DFT results

[transition-state theory on r²SCAN+rVV10] TiN(111) capped by 1 ML O in the next-layer N positions, with one in three O bearing H, reaction Mo(PhEt)2 → MoC8H10(H)* + C8H10* (addition of the surface's O-H to its PhEt ligand and its Mo, with what it took from the surface in brackets, in which further bonds part too; Mo(PhEt)2 = bis(ethylbenzene)molybdenum), at a gas pressure of 10 Pa, in a 1.62 nm² simulation cell (remark: this method missed its lab check on sticking probabilities; other bonds change too): log10 of the net turnover frequency in s⁻¹ at 150 °C, neglecting competing reactions = -9.9, log10 of the net turnover frequency in s⁻¹ at 250 °C, neglecting competing reactions = -7.9, log10 of the net turnover frequency in s⁻¹ at 350 °C, neglecting competing reactions = -6.8, log10 of the net turnover frequency in s⁻¹ at 450 °C, neglecting competing reactions = -6.0
[transition-state theory on HSE06-D3(BJ)//r²SCAN+rVV10] amorphous SiO2 with a methylated surface, used as a model of SiOCH, having 2.8 Si-CH3 and 1.4 OH per square nanometer, reaction O-H* + Ru(EtCp)(dmpd) → O-Ru(dmpd)* + EtCpH (Ru(EtCp)(dmpd) = (2,4-dimethylpentadienyl)(ethylcyclopentadienyl)ruthenium), at a gas pressure of 10 Pa, in a 1.45 nm² simulation cell (remark: r2SCAN+rVV10 missed its lab check on sticking probabilities; one patch of a glass that a learned potential made; the slab may have a lower form): log10 of the net turnover frequency in s⁻¹ at 150 °C, neglecting competing reactions = -17.6, log10 of the net turnover frequency in s⁻¹ at 250 °C, neglecting competing reactions = -13.4, log10 of the net turnover frequency in s⁻¹ at 350 °C, neglecting competing reactions = -10.7, log10 of the net turnover frequency in s⁻¹ at 450 °C, neglecting competing reactions = -9.1
[transition-state theory on HSE06-D3(BJ)//r²SCAN+rVV10] F-terminated amorphous HfO2 (6.7 F nm⁻²), MoO2Cl2 adsorbed, at a gas pressure of 10 Pa, in a 1.19 nm² simulation cell (remark: not checked against measurements; includes a rearrangement of the surface; one patch of a glass that a learned potential made; the slab has a lower form): log₁₀ of the equilibrium fractional surface coverage of the undissociated molecule at 250 °C, reactions excluded = 0.0
[transition-state theory on rev-vdW-DF2//r²SCAN+rVV10] bare (110) face of tungsten, reaction HfCl4 → HfCl3* + Cl* at a full inhibitor layer of butanethiol (bound by BuSH → C4H9S* + ½ H2; 6.1 per nm²), at a gas pressure of 10 Pa, in a 1.48 nm² simulation cell (remark: not checked against measurements; from a constrained structure, not a true saddle; the final products' energy is unknown; the top may be a constrained point on the way into the layer; with estimated vibrations): log10 of the net turnover frequency in s⁻¹ at 150 °C, neglecting competing reactions = -47.2, log10 of the net turnover frequency in s⁻¹ at 250 °C, neglecting competing reactions = -38.4, log10 of the net turnover frequency in s⁻¹ at 350 °C, neglecting competing reactions = -32.4